Calculated properties

With r2SCAN-D4//ωB97X-D3(BJ), we obtain for gaseous Ti(O)H2 (name: dihydridooxotitanium) an adiabatic EA of 1.67 eV.